Calculated properties

1. CdPb$_{2}$O$_{2}$BrCl (space group P$\bar{1}$): r2SCAN+rVV10 hole mass (harmonic mean over directions) 1.204 m_e, energy of mixing from Pb2CdO2Cl2 and Pb2CdO2Br2 in the C2/m structure 1.599 meV/atom
2. Zr3TaC2N2 (space group R-3m), neutral Ta vacancy, 32-atom cell: r2SCAN meta-GGA mean outward shift of the defect site's first shell of neighbours 0.090 Å, largest shift of a host atom 0.092 Å
3. ordered InGaS$_{1.5}$Te$_{1.5}$, nanosheet: HISS+SOC calculated widest gap near the Fermi level 0.992 eV, calculated gap between filled and empty levels 0.992 eV
4. BaMg2Ti2O7 (space group Cmm2): DFT (PBEsol) formation energy -3.01 eV per atom
5. Ti2VGe2 (space group P4/mbm), (100) surface, 6.5 Å film: BEEF-vdW density of states within about 0.2 eV of the Fermi level 0.848 states/eV per atom, spin polarisation near the Fermi level -4.82 %, largest spin moment on one atom 1.679 μB
6. PtLa$_{8}$As$_{3}$Te$_{4}$ (space group R$\bar{3}$m), neutral native Te interstitial, 32-atom supercell, referenced to the pure elements: SCAN (remark: doubtful: it includes the strain energy of another functional's geometry) formation energy -1.28 eV
7. In5GaAs3Sb3 (space group P3m1), neutral In vacancy (site 4 of 5), 36-atom cell, from the pure elements: optPBE-vdW (remark: doubtful: it includes the strain energy of another functional's geometry) formation energy 2.61 eV
8. ordered Cd$_{0.4}$Hg$_{0.6}$Te (100) surface (space group Imm2), thickness t = 6.9 Å: DFT (PBEsol) calculated smallest direct gap 1.036 eV
9. CsCrVCl$_{6}$ (cesium chromium vanadium chloride) (space group P312): DFT (PBEsol) elastic constant C44 6.70 GPa, largest spin moment on one atom 3.030 μB, Poisson's ratio (Hill average) 0.311, longitudinal speed of sound in a polycrystal 3.441 km/s, transverse speed of sound in a polycrystal 1.802 km/s, elastic Debye temperature 195.9 K
10. TaRhCoZn intermetallic (space group F$\bar{4}$3m), (110)-oriented surface, thickness t = 8.5 Å: DFT-LDA net magnetic moment 0.00 μB per atom
11. ordered Sr$_{0.5}$Ca$_{1.5}$IrRh$_{3}$ (space group R3m): r2SCAN meta-GGA formation energy -0.42 eV per atom
12. Ca3Ag2Zn (space group P4/mmm), (101) surface, 10.3 Å film: DFT-LDA (remark: doubtful: it includes the strain energy of another functional's geometry) surface energy 1.17 J/m²